Calculated properties

B₂Ru₂Sr (Fddd) by r²SCAN → magnetic moment per atom 0.00 μB per atom
CaLiSb (Pnma) by r2SCANh → calculated energy band gap 1.42 eV
CaMnCoB6 (Imm2) by r²SCAN → incompressibility 195 GPa
BiNp₂O₂ (I4/mmm) by GGA-PBE → largest local moment 3.14 Bohr magnetons, spontaneous magnetization 0.00 T, absolute value of the spin polarization at EF 0.0 %, FM stabilisation energy against the most favourable competing order -19 meV per magnetic atom
BLi₂Ni₆ (Fm-3m) by GGA-PBE → largest local moment 0.29 Bohr magnetons, spontaneous magnetization 0.20 T, absolute value of the spin polarization at EF 62 %, FM stabilisation energy against the most favourable competing order 9 meV per magnetic atom
CoMn₂P₂ (P4₂/nmc) by r²SCAN → mean atomic volume 13.5 Å³/atom
Hf₃IrMn₂ (P-3m1) by r²SCAN → mean atomic volume 17.7 Å³/atom
MnNiSe₂ (R3m) by r²SCAN → formation enthalpy -0.55 eV/atom